Calculated properties

Calculations on Ba2In5As5 (Pnma) with r²SCAN+rVV10 yield an elongation of the equilibrium morphology of 1.1, a flatness of the minimum-surface-energy crystal shape of 1.05, an area fraction of the dominant facet family in the Wulff shape of 39 %, a Wulff-shape surface energy Σγ_hkl A_hkl/ΣA_hkl of 0.65 J/m^2, a 5 nm particle formation energy of -0.585 eV atom⁻¹ and an equilibrium morphology sphericity of 0.92.